Calculated properties

r2SCAN+rVV10 gives C3H6BrLiN2 [P21/c, No. 14] a 4p orbital population per Br atom (occupied states) of 5.8 and a centre of gravity of the occupied Br 4p states with respect to the top of the valence band of -0.89 eV.
DFT (r2SCAN) predicts that Li2GeF6 [P42/mnm] has a principal EFG component Vzz at the Li site of 0.05 ×10²¹ V/m², an EFG asymmetry parameter η at the Li site of 0.41, a magnitude of CQ(Li) of 0.048 MHz, a max. NQR freq. (Li) of 0.025 MHz, a principal EFG component Vzz at the Ge site of -1.43 ×10²¹ V/m² and an EFG asymmetry parameter η at the Ge site of 0.07.
r2SCAN+U predicts that K2MnSn3O8 [R3m, No. 160] has a Curie-Weiss temperature θCW of -10 K.
r2SCAN + SOC gives Ba2CaB6O12 [R-3] a valence-band spin-splitting energy of 0.00 meV, a valence-band linear Rashba/Dresselhaus spin-splitting coefficient of 0.00 eV Å, a conduction-band spin splitting of 0.00 meV and a spin-splitting parameter α of the conduction band of 0.00 eV Å.
r2SCAN+U gives Sr3CoNbO7 [P1, No. 1] a shortest Co–O bond length of 1.87 angstrom, a shortest Nb–O bond length of 1.89 angstrom and a shortest Sr–O bond length of 2.32 angstrom.
DFT (r2SCAN) predicts that Ca6N3HBr2 [P-3m1, No. 164] has a heat of formation of -1.4 eV/atom.
DFT (r2SCAN) predicts that Cs3Ag2PdF9 [P-3m1] has a heat of formation of -2.1 eV/atom.
DFT (r2SCAN) predicts that ScZr2P [Cmcm, No. 63] has an average Bader volume of Sc of 13.3 Å3, an average Bader volume of Zr of 22.0 Å3 and an average Bader volume of P of 23.6 Å3.
DFT (r2SCAN) gives monazite-type NdAsO4 a shortest As–O bond length of 1.68 angstrom and a shortest Nd–O bond length of 2.44 angstrom.
DFT (r2SCAN) gives La6CoIn [C2/m, No. 12] a perceptual lightness L* of 82, a CIELAB a* of 1, a color parameter b* of 3 and a C* of 3.
r2SCAN+rVV10 gives Ca3Pd2Sb4 [C2/m, No. 12] a 4d orbital population per Pd atom (occupied states) of 9.5, a band center ε_4d − EF of occupied Pd states of -3.28 eV, a 5s orbital population per Sb atom (occupied states) of 1.7, a band center ε_5s − EF of occupied Sb states of -9.70 eV, a 5p orbital population per Sb atom (occupied states) of 4.0 and a band center ε_5p − EF of occupied Sb states of -3.12 eV.
DFT (r2SCAN) gives Ag2BAsS4 [Pmn21, No. 31] a shortest B–S bond length of 1.90 angstrom, a shortest As–S bond length of 2.27 angstrom and a shortest Ag–S bond length of 2.50 angstrom.
DFT (r2SCAN) predicts that Sc2MgHfN [P4/mmm, No. 123] has a D(EF) with spin-orbit interaction of 0.41 per eV per atom and a SOC-corrected cohesive energy of 4.95 eV/atom.
DFT (r2SCAN) gives Mn4FeGe3 [P-31m, No. 162] a principal EFG component Vzz at the Fe site of -3.37 ×10²¹ V/m², an EFG asymmetry parameter η at the Fe site of 0.00, a principal EFG component Vzz at the Ge site of 8.18 ×10²¹ V/m², an EFG asymmetry parameter η at the Ge site of 0.40, a magnitude of CQ(Ge) of 38.8 MHz and a max. NQR freq. (Ge) of 6.38 MHz.
DFT (r2SCAN) predicts that LiPaTa2O8 [C2/m, No. 12] has a 6d orbital population per Pa atom (occupied states) of 1.6, a centre of gravity of the occupied Pa 6d states with respect to the top of the valence band of -3.35 eV, a 5f orbital population per Pa atom (occupied states) of 1.5, a centre of gravity of the occupied Pa 5f states with respect to the top of the valence band of -1.84 eV, a 5d orbital population per Ta atom (occupied states) of 2.3 and a centre of gravity of the occupied Ta 5d states with respect to the top of the valence band of -3.84 eV.
DFT (r2SCAN) gives BaCa5Zn4 [P4/mmm] a principal EFG component Vzz at the Ba site of -13.4 ×10²¹ V/m², an EFG asymmetry parameter η at the Ba site of 0.00, a magnitude of CQ(Ba) of 76.6 MHz and a max. NQR freq. (Ba) of 38.3 MHz.